| compound | space group | case | theory | remark | result |
|---|---|---|---|---|---|
| GaLu5S9 | #2 | Lu-on-Ga antisite (LuGa), at the defect's most favorable μ limit | r2SCAN with HSE06 band edges | - | midgap formation energy 0.95 eV |
| orthorhombic-I O2Zr | - | Zr self-interstitial (Zr_i) | r2SCAN with HSE06 band edges | further charges may be stable | 300 K emission peak width (FWHM) for capture of a VBM hole by the +3 charge state 0.60 eV |
| AuGaHf | #187 | (10-10) face, top layer a half-occupied layer of Au, then Hf | r2SCAN | - | work function φ 4.83 eV |
| Pb5ZrTi4O15 | Cmm2 | Nb on Zr's site | HSE06 | further charges may be stable | (+1/0) charge transition level above the VBM 2.99 eV; (+1/0) charge transition level below the CBM 0.22 eV |
| C2CsO2 | #12 | (100) face, top layer Cs, then 2 O | r2SCAN | - | energy of occupied surface states above the valence band maximum 0.13 eV; isotropic surface stress f (tensile positive) 0.3 N/m |
| CoGeTi | #189 | (11-21) face, top layer 2 Ge, then 2 Ti | r2SCAN | - | work function φ 4.56 eV |
| As3Mn4 | #12 | (001) face, top layer a half-occupied layer of Mn, then MnAs | r2SCAN | - | work function φ 4.00 eV |
| Ca3Sn2Sr | #26 | (011) face, top layer Ca, then Sn and Ca, from the bulk band edges | HSE06 | - | ionization potential 2.97 eV |
| m-HfO2 | - | substitutional Ta impurity at the Hf site complexed with a substitutional Si impurity at the Hf site (TaHf–SiHf) | HSE06 | shallow levels aren't counted | highest stable charge state 2 e |
| chalcopyrite CuGaSe2 | - | Se-on-Ga antisite (SeGa) | r2SCAN with HSE06 band edges | - | unpaired electron count at charge +1 0.00; unpaired electron count at charge 0 1; unpaired electron count at charge -1 0.00 |
| Cd2S3Zn | #44 | substitutional Ni impurity at the Zn site (NiZn) | r2SCAN with HSE06 band edges | - | unpaired electron count at charge +1 3; unpaired electron count at charge 0 2; unpaired electron count at charge -1 1 |
| Sr3Ga2As4 | C2/c | (110) surface, ending in As over Ga | r2SCAN+rVV10 | - | isotropic surface stress f (tensile positive) 0.9 N/m |
| BaLa2O5Zn | #140 | substitutional F impurity at the O site (FO), 4c site at fractional coordinates (0, 0, 0), growth optimized for forming this defect | r2SCAN with HSE06 band edges | - | formation energy at the VBM for charge state +1 -2.40 eV; formation energy at the VBM for charge state 0 2.24 eV; formation energy at the VBM for charge state -1 6.90 eV |
| Ag2CdGeS4 | #33 | (110) face, top layer S, then Ag3GeS | r2SCAN | - | calculated band gap energy at the crystal face 1.00 eV |
| HfN4Zr3 | #166 | (0001) face, top layer a half-occupied layer of Zr, then N, Zr and N | r2SCAN | - | surface energy γ 2.92 J/m² |
| F2MgO6S2 | #147 | - | r2SCAN+rVV10 | - | layer exfoliation energy 11.9 meV Å⁻²; exfoliation energy per atom 24 meV atom⁻¹; ionization potential (IP) of the isolated layer 8.66 eV; monolayer electron affinity 1.35 eV |
| Ca6HfO8 | #225 | substitutional N impurity at the O site (NO), Wyckoff site 24e at 0.22, 0, 0, growth conditions giving the lowest defect formation energy | r2SCAN with HSE06 band edges | - | formation energy at the VBM for charge state +3 -0.53 eV; formation energy at the VBM for charge state +2 0.20 eV; formation energy at the VBM for charge state +1 0.94 eV; formation energy at the VBM for charge state 0 2.36 eV; formation energy at the VBM for charge state -1 4.75 eV |
| AlIn7P8 | #216 | (100) face, top layer a half-occupied layer of In, then 4 P, from the bulk band edges | HSE06 | - | CBM depth below vacuum 3.40 eV |
| rhombohedral AlLaO3 | - | B hopping between interstitial positions, q = +3 | r2SCAN | - | barrier to migration along the (0 0 1) plane 1.64 eV; upper limit of the migration energy for three-dimensional diffusion 1.83 eV |
| Mg4SSe2Te | #115 | substitutional F impurity at the Te site (FTe) | HSE06 | - | (+1/0) charge transition level above the VBM 1.90 eV; (+1/0) charge transition level below the CBM 0.97 eV; (0/-1) charge transition level above the VBM 2.31 eV; (0/-1) charge transition level below the CBM 0.55 eV |
| AlInLaZn2 | #119 | (112) face, top layer Zn, then LaInAl | r2SCAN | - | work function φ 3.74 eV |
| Co2Mn | #63 | (021) face, top layer Mn, then Co | r2SCAN | - | work function φ 3.85 eV |
| y-O7Si2Y2 | - | (001) face, top layer a half-occupied layer of Y, then O and 2 O, from the bulk band edges | r2SCAN | - | CBM depth below vacuum 0.04 eV |
| O3Sn2 | #148 | interstitial H (H_i), at the defect's most favorable μ limit | r2SCAN+rVV10 with HSE06 band edges | - | formation energy at the VBM for charge state +1 -0.02 eV; formation energy at the VBM for charge state 0 2.28 eV; formation energy at the VBM for charge state -1 3.71 eV |